Q: What does DFT-r2SCAN give for interstitial H in amorphous SnO2 (mean over sites) (remark: a learned potential made the glass; not checked against measurements)?
A: The minimum one-hop energy barrier, proton to another O atom, q = +1 is 0.59 eV.

Q: What does DFT-r2SCAN give for O interstitial in low-density amorphous InGaZnO4 (4.75 g/cm³) (mean over sites) (remark: a learned potential made the glass; not checked against measurements; it may sooner change its charge at most sites; a lower hop is often missed)?
A: The lowest single-hop barrier (charge 0, the O-O bond passes to another pair of O) is 1.14 eV.

Q: What does DD-PBE0 give for H_i in a-In-Hf-O (In:Hf = 5:1) (mean over sites) (remark: a learned potential made the glass; not checked against measurements)?
A: The minimum one-hop energy barrier, proton to another O atom, q = +1 is 0.68 eV.

Task: estimate the DFT-HSE06 result for oxygen interstitial (O_i) in a-In-Ga-Zn-O with In:Ga:Zn = 10:1:1 (mean over 4 sites with 3 In around the defect's anion) (remark: a learned potential made the glass; not checked against measurements; it may sooner change its charge at most sites; a lower hop is often missed).
Answer: lowest single-hop barrier (charge -2, the spare oxide ion moves on) 0.71 eV

Q: What does DD-PBE0 give for an O vacancy holding one H in amorphous In-Ga-Mg oxide (In:Ga:Mg = 1:1:1) (mean over sites) (remark: a learned potential made the glass; not checked against measurements)?
A: The minimum one-step migration barrier of H from a metal cation to a lattice oxygen, giving OH, in the +1 charge state is 1.17 eV and the lowest barrier for a single H hop between metal atoms, charge state +1 is 1.74 eV.